First-principles data

CuZn2AlSe4 (space group I-42m), carriers: electrons
functional: PBEsol, with HSE06's band energies
acoustic-mode share of the resistance to electron transport, to the nearest 5 percent: 0.00 %
n-type density-of-states effective mass from HSE06 bands: 0.15 mₑ

LiAgHg2CdTe4 (space group #111), start: HSE06
functional: G₀W₀@HSE06 with spin-orbit coupling
G0W0 class margin: 0.49 eV
E_inv (G0W0, negative for inverted bands): 0.49 eV

Cu2BeGe2Si3As8 (space group #81), wavelength: 193
functional: HSE06 with independent particles, at long wavelengths
long-wavelength refractive index (HSE06-IPA): 3.48
long-wavelength birefringence in the independent-particle approximation with HSE06 bands: 0.076

yttrium zirconium oxide Y2Zr3O9 (space group #2)
functional: r²SCAN
mean atomic volume: 12.5 A^3/atom

MgSn3Ge4Te8 (space group R3m)
functional: r²SCAN+rVV10
total magnetic moment per atom: 0.00 Bohr magnetons per atom

silver telluride AgTe2 (space group #164), wavelength: 633, thickness: 10
functional: r²SCAN+D4, from the optical spectrum
free-carrier plasma energy: 6.92 eV

intermetallic Mg2Ti6Zn (space group #139), (001) facet
functional: r²SCAN+rVV10
surface energy γ: 1.14 J/m^2

tin bismuth antimonide SnBi2Sb2 (space group #164), (01-13) facet
functional: r²SCAN
workfunction: 4.24 eV

SrLaFeMoO6 (space group P21)
functional: r²SCAN
mean atomic volume: 12.4 A^3/atom

Sc2TiB4N (space group #166)
functional: r²SCAN
ρ: 4.14 g/cm3
energy above the convex hull of competing phases: 42 meV per atom
atomisation energy per atom: 6.55 eV per atom
D(EF): 0.25 per eV per atom

manganese aluminum carbide MnAl6C4 (space group #164)
functional: r²SCAN
shear modulus: 93 GPa
modulus of elasticity: 227 GPa

D03 FeCo3
functional: r²SCAN+DMFT at 600 K with a fixed double counting, paramagnetic, with an assumed rate for phonons
dc resistivity ρ at T = 600 K (DMFT): 56 uOhm cm
thermopower S (DMFT, PM phase, 600 K): 4 μV/K